formula	space group	case	theory	atomic volume [Å³ per atom]
Hg₅SSeTe₃	R3m	ε_biax = -0.8% in the (0001) plane	PET-OMAD-S (machine-learned potential)	31.3